crystal & symmetry & functional & volume [Å³/atom] \\
\hline
V5W5Si6 & Cm & r²SCAN & 13.7 \\
NaN3 & C2/m & r²SCAN & 14.0 \\